Simulation summary

[RPBE//r²SCAN+rVV10] α-cristobalite SiO2(101) with 4.9 NH2 per nm², etch step (*O)2Si(OH)2 + H2O(g) → (*O)Si(OH)3 + *OH (H2O breaking the Si-O back bond; once the site has reacted with 1 H2O), 1.63 nm² cell (remark: r2SCAN+rVV10 missed its lab check on barriers; the surface is metastable, as it has a lower form): reaction barrier measured from the adsorbed initial state = 1.43 eV, TS energy relative to isolated reactants = 1.37 eV, back-reaction barrier = 0.84 eV
[RPBE//r²SCAN+rVV10] H-terminated Ge(110) except at the reaction site, reaction F* + H* → HF(g) (recombinative desorption) at two top atoms that face each other across a trough (Ge-F and Ge-H), 1.36 nm² surface cell (remark: r2SCAN+rVV10 missed its lab check on barriers; no saddle was found): activation energy = 1.61 eV
[HSE06-D3(BJ)//r²SCAN+rVV10] Si(110), with one H on each top Si atom, etch step (*Si)(*SiH)2SiI + I2(g) → (*Si)(*SiH)SiI2 + *SiHI (I2 breaking the Si-Si chain bond), 1.25 nm² cell (remark: r2SCAN+rVV10 missed its lab check on barriers; a lower path may exist): reaction barrier measured from the adsorbed initial state = 2.26 eV, TS energy relative to isolated reactants = 1.71 eV, back-reaction barrier = 0.62 eV